* orthorhombic Ni₂Si(001) contact to orthorhombic Sr₂Si(100): r²SCAN+rVV10 with HSE06 band edges (remark: this method failed a lab check: a barrier's change between two metals on one substrate) electron barrier 0.32 eV, hole barrier 0.47 eV
* Ag₃In deposited on GaN(0001): r²SCAN with HSE06 band edges (remark: this method failed its lab check) electron barrier 0.62 eV, hole barrier 2.54 eV
* Fm-3m NiSi2(110) on Fd-3m La2Zr2O7(110): r²SCAN+rVV10 with HSE06 band edges (remark: this method failed a lab check: a barrier's change between two metals on one substrate) electron barrier 1.80 eV, hole barrier 3.74 eV
* orthorhombic WP₂(010) contact to rhombohedral B₆As(101̄1): r²SCAN+rVV10 with HSE06 band edges (remark: this method failed a lab check: a barrier's change between two metals on one substrate) electron barrier 1.49 eV, hole barrier 1.90 eV